{"formula": "amorphous Si3N4 (NH2: 4.3 nm⁻², NH: 4.3 nm⁻²)", "case": "Br atom (bonded to Hf; one of 4 alike) of intact adsorbed HfBr4, surface coverage 0.86 nm⁻²", "xc": "r2SCAN on r2SCAN+rVV10 geometries", "remark": "one small patch, and a learned potential made the glass; the surface is metastable, as it has a lower form; at best metastable, as a reacted form is lower", "Br Bader charge (ground state) [e]": -0.63, "Bader charge on core-ionised Br, counting the hole's positive charge [e]": 0.05, "change in adsorbate Bader electron population from the ground state to the core-hole state (overestimates electron transfer)": 0.16, "peak-to-peak variation of the initial-state bromine 3d5/2 shift among like atoms [eV]": 0.13}
{"formula": "bare CoSi2(111), ending in a Si-Co-Si trilayer", "case": "Cl atom (in CH3AlCl; bonded to Al, and to Si of the surface) of reacted AlMe2Cl (split into CH3AlCl (on Co and Si) and CH3 (on Si)), coverage 0.91 per nm²", "xc": "RPBE ΔSCF on r2SCAN+rVV10 geometries", "remark": "its lab check passed, but had no case like this; other products may be lower", "Cl 2p3/2 core-level binding energy (CLBE, Fermi-level reference, aligned to one measured peak) [eV]": 199.08}
{"formula": "t-phase ZrO2 (space group P42/nmc) with 9.38 cation% Sc and 9.38 cation% V", "case": "σ = 0, single SQS configuration, Zr26Sc3V3O64", "xc": "r2SCAN+rVV10", "remark": "the cell is held, and may deform if free", "ω_eff of the polar phonons [cm^-1]": 233}
{"formula": "reaction NbCp(CO)2* → NbCp(CO)* + CO* on Si-terminated NbSi2(10-12)", "xc": "harmonic transition-state theory on r2SCAN+rVV10//rev-vdW-DF2", "remark": "the same calculation in rev-vdW-DF2 missed its lab check on barriers; the surface itself rearranges", "base-10 logarithm of the forward reaction rate constant in s⁻¹ at 200 °C": 8.1, "base-10 logarithm of the forward reaction rate constant in s⁻¹ at 300 °C": 8.9, "base-10 logarithm of the forward reaction rate constant in s⁻¹ at 400 °C": 9.5, "log10(k_rev/s⁻¹) at 300 °C, per site at unit coverages": 4.2}
{"formula": "a-InGaZnO4", "case": "O atom (of a hydroxyl; neighbours Ga at 1.85 Å (which has 4 O), Ga at 2.01 Å (6 O); H at 1.006 Å; 1.01 Å from the defect) at interstitial H (charge -1; as a hydroxyl; nearest metals Ga at 2.2 Å, Ga at 2.5 Å, Ga at 2.7 Å, Zn at 2.8 Å and In at 3.0 Å)", "xc": "r2SCAN", "remark": "not checked against measurements; a learned potential made the glass; metals trap two of the electrons, and in HSE06 such forms are almost never as stable as charge +1; includes a lasting rearrangement of the glass; without the cell's charged background, about 0.2 eV higher per unit of positive charge; with the core hole its sign may differ", "O 1s XPS binding energy shift (initial-state approximation) referenced to the mean of all O sites in the defect-free film [eV]": -0.41, "O 1s binding energy shift without final-state effects, relative to the same atom in the absence of the defect [eV]": 0.63}
{"formula": "BPSG with an atomic ratio B:P:Si = 3:2:14 (modeled as Si28B6P4O75)", "case": "reaction P-O + H2 → P-H + H-O of one molecule with one P-O bond, at one 1.56 Å bond picked for a low transition state, with the attacked P bonded to 4 O, and the leaving O to 1 P and 1 Si at an angle of 152° to the bond, with the molecule beside it, before it reacts", "xc": "r2SCAN+rVV10", "remark": "the glass is a bond-switching model", "q_Bader(attacked P) [e]": 3.78, "Bader charge q(O) of the leaving atom [e]": -1.62, "Bader charge of the molecule's attacking hydrogen [e]": -0.08, "AIM charge on the hydrogen atom being transferred [e]": 0.09}
{"formula": "one Ag dopant at a first-layer Cu lattice site of the Cu(110) slab", "xc": "rev-vdW-DF2", "signed vertical distance of Ag above the clean slab's top atoms [Å]": 0.31, "Ag off-centering distance [Å]": 0.31, "nearest-neighbor Ag–Cu distance [Å]": 2.62, "AIM atomic charge q_Ag [e]": -0.10, "Δr_max (host atoms) [Å]": 0.05}
{"formula": "a-In2O3", "case": "In atom (bonded to 5 O at 2.05 to 2.30 Å), quenched structure 2, no defects", "xc": "r2SCAN with semicore states", "remark": "such values missed their lab check, which had only other elements; a learned potential made the glass", "C_Q(¹¹⁵In) [MHz]": -119}
{"formula": "Ir(EtCp)(chd) adsorbed on Ir(211) precovered with 7.7 O per nm²", "case": "1.82 nm² cell, chd: 1,3-cyclohexadiene", "xc": "RPBE//rev-vdW-DF2", "remark": "the same calculation in rev-vdW-DF2 missed its lab check on clean surfaces", "energy of adsorption (negative = exothermic) [eV]": 0.00}
{"formula": "Rh", "sg": "Fm-3m", "case": "free-standing 0.96 nm diameter [110] nanowire, 14 atoms per repeat", "xc": "PBEsol on rescaled r2SCAN geometries", "remark": "not checked against measurements", "E − E_bulk per atom at 0 K [eV per atom]": 1.002, "excess energy normalized by the nominal surface area at 0 K [J m-2]": 2.82}
{"formula": "aqueous conversion of [Ni(C2H7O7P2)(H2O)5]⁺ (octahedral, triplet, ligand bound by 1 phosphoryl O, protonated at alcohol O and phosphoryl O ×3) to [Ni(C2H7O7P2)(H2O)4]⁺ (octahedral, triplet, ligand bound by 2 phosphoryl O, protonated at alcohol O and phosphoryl O ×3)", "case": "balanced by liquid water; ligand, in any protonation state: 1-hydroxyethane-1,1-diphosphonate", "xc": "ωB97M-V/SMD//B3LYP-D4 with 12 explicit outer waters and a learned potential's vibrations", "remark": "not checked against measurements; unsure by about 10 kJ/mol", "Gibbs energy change under standard-state conditions at 25 °C [kJ mol⁻¹]": 11.0}
{"formula": "amorphous Ga2O3", "case": "Ga atom (bonded to 5 O at 1.86 to 1.97 Å), defect-free, quenched sample 3", "xc": "LAK on r2SCAN geometries", "remark": "such values missed their lab check; a learned potential made the glass", "⁷¹Ga C_Q [MHz]": 15.4}
{"formula": "Pb2ZrTiO6", "sg": "R3m", "case": "point defect Nb_Zr", "xc": "DD-RSH-CAM", "remark": "this method missed its lab check on levels", "zero-phonon line (ZPL) for hole capture at q = 0 [eV]": 3.24, "dFC (hole capture, initial charge state 0) [eV]": 1.00, "average vibrational quantum for hole capture by a center of charge 0 [meV]": 79, "HR factor S, lower limit (h⁺ capture, charge state 0)": 12.6, "crossing-point barrier for nonradiative multiphonon hole capture by the center in charge state 0 [eV]": 1.26, "PL peak position for radiative hole capture by the 0 charge state [eV]": 2.24}
{"formula": "substrate-free Hf0.5Zr0.5O2 film 7 cation layers thick, cut parallel to the (210) plane of the antipolar Pbca crystal", "case": "indexed with a = 10.0 Å, b = 5.2 Å, c = 5.1 Å, alternating Hf/Zr layers, no adsorbates", "xc": "r2SCAN+rVV10", "remark": "not checked against measurements", "E_surf (mean of both faces) [J m-2]": 2.03, "ΔE vs. bulk monoclinic (P21/c) [meV per cation]": 687.2, "E_rel of the parent crystal (reference: bulk monoclinic P21/c) [meV per cation]": 22.0, "abs. face-to-face vacuum-level offset [eV]": 0.24}
{"formula": "bcc Mo", "case": "molybdenum diffusion via vacancies, path: a nearest-neighbour hop", "xc": "RPBE", "remark": "the same calculation in PBEsol missed its lab check", "minimum eigenvalue of ΔPij = Pij(saddle) − ⟨Pij(ground state)⟩, averaged over orientations, P being the elastic dipole tensor (positive for expansion) [eV]": -3.9, "second-largest eigenvalue of the migration dipole tensor P_sad − ⟨Pgs⟩, ground state averaged over its orientations, positive sign for dilation [eV]": 2.4, "ΔP_max, largest principal elastic dipole of the transition state after subtracting the orientation-averaged ground-state dipole (positive for dilatation of the crystal) [eV]": 2.4}
{"formula": "H-terminated Ge(111) (one H per surface Ge atom)", "case": "band of the Ge-H stretch of GeH bonded to three Ge (9 modes per cell), in-plane cell area of 1.2 nm²", "xc": "rev-vdW-DF2", "average length of the stretching bonds [Å]": 1.560}